DFT results

a-InGaZnO₄ (low density, 5.24 g/cc), 12 O atoms (those within 4 Å of the defect) at an O vacancy holding one H (charge -1; as H on metal; the missing O was bonded to 2 In, 1 Ga and 1 Zn; nearest metals Zn at 1.8 Å, Ga at 1.9 Å, In at 2.0 Å, In at 2.6 Å and In at 3.8 Å); DFT (r2SCAN) (remark: not checked against measurements; a learned potential made the glass; it may ionize in a larger cell; metals trap two of the electrons, and in HSE06 such forms are almost never as stable as charge +1; without the cell's charged background, about 0.2 eV higher per unit of positive charge); mean initial-state O 1s binding-energy shift (relative to the same atoms without the defect) -0.10 eV